Formula; Space group; Case; Theory; Result
GeMg2O6Ti; #146; -; PBE; "hole eff. mass (directional harmonic avg.) 1.647 m₀; Voigt–Reuss–Hill shear modulus 83.66 GPa; polycrystalline Young's modulus (Hill) 214.2 GPa; highest Γ-point phonon frequency of the simulation cell 677.9 cm⁻¹; ΔE_mix vs. R-3 MgTiO3 and R-3 MgGeO3 24.61 meV/atom; ν_VRH 0.280"
Li; Im-3m; Y substituting for Li, 1 in 54; PW91; DOS within ~0.4 eV of E_F 0.518 states/eV per atom